First-principles data

At the transition-state theory on r2SCAN+rVV10 level, the reaction O-BBr2* + H2O → O-BBr(OH)* + HBr (co-reactant's ligand exchange; following O-H* + BBr3 → O-BBr2* + HBr; the grafted B is bonded to one O of the surface) on α-cristobalite SiO2(101) surface with 4.9 single silanol groups/nm² (1.63 nm² surface cell) (remark: this method missed its lab check on barriers; the products lie above the transition state) shows a log10 of the rate constant of crossing the barrier in s⁻¹ (from the adsorbed state, 100 °C) of 8.2, a log10 of the rate constant of crossing the barrier in s⁻¹ (from the adsorbed state, 200 °C) of 9.1, a log10 of the rate constant of crossing the barrier in s⁻¹ (from the adsorbed state, 300 °C) of 9.7 and a log10 of the rate constant of crossing the barrier in s⁻¹ (from the adsorbed state, 400 °C) of 10.2. At the transition-state theory on rev-vdW-DF2//r2SCAN+rVV10 level, the etch step (*Si)2(*SiBr)SiBr + H2O(g) → (*Si)2SiBr(OH) + *SiHBr (H2O breaking the Si-Si dimer bond) on Si(100)-(2×1):Br with one Br per dimer atom (1.18 nm² supercell) (remark: r2SCAN+rVV10 missed its lab check on barriers) shows a log10 of the rate constant of crossing the barrier in s⁻¹ (from the adsorbed state, 25 °C) of -15.9 and a log10 of the rate constant of crossing the barrier in s⁻¹ (from the adsorbed state, 250 °C) of -4.1. At the transition-state theory on r2SCAN+rVV10 level, the reaction O-H* + Ti(NMe2)4 → O-Ti(NMe2)3* + HNMe2 (first ligand exchange) on GaAs(110) with OH on every surface Ga and H on every surface As, one per atom (surface cell area 1.35 nm²) (remark: this method missed its lab check on barriers) shows a log10 of the rate constant of crossing the barrier in s⁻¹ (from the adsorbed state, 100 °C) of 10.1, a log10 of the rate constant of crossing the barrier in s⁻¹ (from the adsorbed state, 200 °C) of 10.6, a log10 of the rate constant of crossing the barrier in s⁻¹ (from the adsorbed state, 300 °C) of 10.9 and a log10 of the rate constant of crossing the barrier in s⁻¹ (from the adsorbed state, 400 °C) of 11.1. At the transition-state theory on ωB97M-V//r2SCAN+rVV10 level, the reaction O-H* + Si2Cl6 → O-Si(SiCl3)Cl2* + HCl (first ligand exchange; SiCl3 = trichlorosilyl) on AlN(10-10), with one OH on each top Al and one H on each top N (0.93 nm² cell) (remark: r2SCAN+rVV10 missed its lab check on barriers; a barrierless path may exist; a lower path may exist) shows a log10 of the rate constant of crossing the barrier in s⁻¹ (from the adsorbed state, 300 °C) of 7.9 and a log10 of the rate constant of crossing the barrier in s⁻¹ (from the adsorbed state, 400 °C) of 8.5.